Calculated properties

r2SCAN run on HfTi2AlN (space group Cmcm) finished: unscreened plasma energy of the conduction electrons = 3.77 eV, lowest principal unscreened plasma frequency = 2.03 eV, ħω of the lowest plasmon = 15.33 eV, percentage of solar radiation absorbed by an opaque slab = 48 %, visible light transmission (VLT) through a 10 nm film = 24 %, spectral width of the indefinite-permittivity range = 0.00 eV
r2SCAN run on Pd9Al2Sn (space group P4/mmm) finished: unscreened plasma energy of the conduction electrons = 4.23 eV, lowest principal unscreened plasma frequency = 4.03 eV, Q_LSP (−ε′/ε″) at 633 nm = 0.12, percentage of solar radiation absorbed by an opaque slab = 38 %, visible light transmission (VLT) through a 10 nm film = 16 %, spectral width of the indefinite-permittivity range = 0.00 eV
r2SCAN run on Cu6InAl (space group Pmm2) finished: unscreened plasma energy of the conduction electrons = 8.15 eV, lowest principal unscreened plasma frequency = 7.64 eV, ħω of the lowest plasmon = 13.04 eV, Q_LSP (−ε′/ε″) at 633 nm = 3.4, percentage of solar radiation absorbed by an opaque slab = 21 %, visible light transmission (VLT) through a 10 nm film = 56 %
r2SCAN run on Y2Ir4CuP3 (space group P-4m2) finished: unscreened plasma energy of the conduction electrons = 3.30 eV, lowest principal unscreened plasma frequency = 2.29 eV, ħω of the lowest plasmon = 19.67 eV, percentage of solar radiation absorbed by an opaque slab = 50 %, visible light transmission (VLT) through a 10 nm film = 24 %, spectral width of the indefinite-permittivity range = 0.00 eV
r2SCAN run on GdRuSi (space group P4/nmm) finished: unscreened plasma energy of the conduction electrons = 3.38 eV, lowest principal unscreened plasma frequency = 3.09 eV, ħω of the lowest plasmon = 16.96 eV, percentage of solar radiation absorbed by an opaque slab = 51 %, visible light transmission (VLT) through a 10 nm film = 30 %, spectral width of the indefinite-permittivity range = 0.00 eV
r2SCAN run on La2Ni3AgSn4 (space group P-4m2) finished: unscreened plasma energy of the conduction electrons = 4.40 eV, lowest principal unscreened plasma frequency = 3.85 eV, ħω of the lowest plasmon = 13.42 eV, percentage of solar radiation absorbed by an opaque slab = 46 %, visible light transmission (VLT) through a 10 nm film = 33 %, spectral width of the indefinite-permittivity range = 0.00 eV
r2SCAN run on Au2GeBi (space group Pmmn) finished: unscreened plasma energy of the conduction electrons = 6.48 eV, lowest principal unscreened plasma frequency = 6.03 eV, ħω of the lowest plasmon = 11.63 eV, Q_LSP (−ε′/ε″) at 633 nm = 0.73, percentage of solar radiation absorbed by an opaque slab = 25 %, visible light transmission (VLT) through a 10 nm film = 22 %
r2SCAN run on Ca2Ni2Ge3 (space group Cmcm) finished: unscreened plasma energy of the conduction electrons = 2.78 eV, lowest principal unscreened plasma frequency = 2.15 eV, ħω of the lowest plasmon = 15.22 eV, percentage of solar radiation absorbed by an opaque slab = 51 %, visible light transmission (VLT) through a 10 nm film = 35 %, spectral width of the indefinite-permittivity range = 0.00 eV
r2SCAN run on Mg3ZnGa (space group P1) finished: unscreened plasma energy of the conduction electrons = 5.37 eV, lowest principal unscreened plasma frequency = 4.36 eV, ħω of the lowest plasmon = 12.19 eV, Q_LSP (−ε′/ε″) at 633 nm = 1.2, percentage of solar radiation absorbed by an opaque slab = 19 %, visible light transmission (VLT) through a 10 nm film = 14 %
r2SCAN run on Nb4InC2Bi (space group P-6m2) finished: unscreened plasma energy of the conduction electrons = 4.25 eV, lowest principal unscreened plasma frequency = 2.53 eV, ħω of the lowest plasmon = 17.65 eV, Q_LSP (−ε′/ε″) at 633 nm = 0.05, percentage of solar radiation absorbed by an opaque slab = 42 %, visible light transmission (VLT) through a 10 nm film = 23 %
r2SCAN run on Ca3Pt9GeB2 (space group P-3m1) finished: unscreened plasma energy of the conduction electrons = 3.60 eV, lowest principal unscreened plasma frequency = 3.48 eV, ħω of the lowest plasmon = 12.61 eV, percentage of solar radiation absorbed by an opaque slab = 43 %, visible light transmission (VLT) through a 10 nm film = 19 %, spectral width of the indefinite-permittivity range = 0.00 eV
r2SCAN run on Sr2Au3AlSn4 (space group P-4m2) finished: unscreened plasma energy of the conduction electrons = 4.43 eV, lowest principal unscreened plasma frequency = 2.12 eV, ħω of the lowest plasmon = 12.26 eV, percentage of solar radiation absorbed by an opaque slab = 43 %, visible light transmission (VLT) through a 10 nm film = 22 %, spectral width of the indefinite-permittivity range = 0.00 eV
r2SCAN run on Ca5Pt2Ag (space group I4/mcm) finished: unscreened plasma energy of the conduction electrons = 2.90 eV, ħω of the lowest plasmon = 9.76 eV, Q_LSP (−ε′/ε″) at 633 nm = 0.68, percentage of solar radiation absorbed by an opaque slab = 40 %, visible light transmission (VLT) through a 10 nm film = 43 %, spectral width of the indefinite-permittivity range = 0.00 eV
r2SCAN run on CaPd7 (space group Fm-3m) finished: unscreened plasma energy of the conduction electrons = 4.86 eV, ħω of the lowest plasmon = 8.66 eV, Q_LSP (−ε′/ε″) at 633 nm = 0.54, percentage of solar radiation absorbed by an opaque slab = 31 %, visible light transmission (VLT) through a 10 nm film = 29 %, average interband ε₂ between 800 and 2500 nm = 47
r2SCAN run on Sc2MgSiC (space group P4/mmm) finished: unscreened plasma energy of the conduction electrons = 2.00 eV, lowest principal unscreened plasma frequency = 1.87 eV, ħω of the lowest plasmon = 12.69 eV, percentage of solar radiation absorbed by an opaque slab = 53 %, visible light transmission (VLT) through a 10 nm film = 23 %, spectral width of the indefinite-permittivity range = 0.00 eV
r2SCAN run on CuAu2Zn3 (space group Cmmm) finished: unscreened plasma energy of the conduction electrons = 8.70 eV, lowest principal unscreened plasma frequency = 8.59 eV, Q_LSP (−ε′/ε″) at 633 nm = 1.3, percentage of solar radiation absorbed by an opaque slab = 19 %, visible light transmission (VLT) through a 10 nm film = 31 %, spectral width of the indefinite-permittivity range = 0.00 eV